[PBEsol] LaCdGe (space group P6_3/mmc), in the LaAuGe lattice: nearest-neighbor distance averaged over all atoms = 2.810 Å, mean Cd-site bond distance (CN = 3) = 2.585 Å
[r2SCAN] Cs2NaYBr6 (space group Fm-3m), in the Cs2NaYCl6 lattice: nearest-neighbor distance averaged over all atoms = 2.897 Å, mean Br-site bond distance (CN = 2) = 2.684 Å
[PBEsol] indium(III) phosphide (InP), -1.5% strain along [111], no Poisson relaxation: nearest-neighbor distance averaged over all atoms = 2.524 Å, smallest first-neighbour distance of phosphorus = 2.524 Å, longest P–X distance (X = first-shell neighbor) = 2.533 Å
[PBEsol] ScAuGe (space group P6_3mc), -4.5% (0001) biaxial strain, out-of-plane dimension fixed: nearest-neighbor distance averaged over all atoms = 2.558 Å, smallest first-neighbour distance of germanium = 2.471 Å, longest Ge–X distance (X = first-shell neighbor) = 3.134 Å
[PBEsol] SrMg2As2 (space group P-3m1), in the SrMg2Sb2 lattice: nearest-neighbor distance averaged over all atoms = 2.916 Å, mean As-site bond distance (CN = 4) = 2.826 Å
[PBEsol] ZrMo (space group Pm-3m), in the TiMo lattice: nearest-neighbor distance averaged over all atoms = 2.708 Å, mean Zr-site bond distance (CN = 8) = 2.708 Å
[PBEsol] beta-cristobalite silicon dioxide (space group I-42d), +2% strain along [001], no Poisson relaxation: nearest-neighbor distance averaged over all atoms = 1.622 Å, smallest first-neighbour distance of oxygen = 1.622 Å, longest O–X distance (X = first-shell neighbor) = 1.622 Å
[PBEsol] magnesium ditelluride (MgTe2) (space group Pa-3), in the RuTe2 lattice: nearest-neighbor distance averaged over all atoms = 2.650 Å, mean Mg-site bond distance (CN = 6) = 2.650 Å
[PBEsol] AlBNSb (space group R3m), on the lattice of AlBNAs: nearest-neighbor distance averaged over all atoms = 1.776 Å, mean Sb-site bond distance (CN = 3) = 2.136 Å
[PBEsol] AuCuGe2 (space group P-3m1), in the AuCuSn2 lattice: nearest-neighbor distance averaged over all atoms = 2.666 Å, mean Ge-site bond distance (CN = 6) = 2.773 Å
[PBEsol] barium monotelluride (BaTe) (space group Fm-3m), in the PbTe lattice: nearest-neighbor distance averaged over all atoms = 3.214 Å, mean Ba-site bond distance (CN = 6) = 3.214 Å
[PBEsol] CaGaSiH (space group P3m1), in the SrGaSiH lattice: nearest-neighbor distance averaged over all atoms = 2.106 Å, mean Ca-site bond distance (CN = 3) = 2.424 Å
[PBEsol] HfSiC2 (space group P3m1), in the TiSiC2 lattice: nearest-neighbor distance averaged over all atoms = 1.876 Å, mean Hf-site bond distance (CN = 4) = 2.036 Å
[PBEsol] NbTaMo2 (space group Fm-3m), in the NbWMo2 lattice: nearest-neighbor distance averaged over all atoms = 2.742 Å, mean Ta-site bond distance (CN = 8) = 2.742 Å
[PBEsol] geikielite (magnesium metatitanate), in the MgGeO3 lattice: nearest-neighbor distance averaged over all atoms = 1.880 Å, mean Ti-site bond distance (CN = 6) = 1.959 Å
[PBEsol] BaMg2P2 (space group P-3m1), in the BaCd2P2 lattice: nearest-neighbor distance averaged over all atoms = 2.747 Å, mean Mg-site bond distance (CN = 4) = 2.632 Å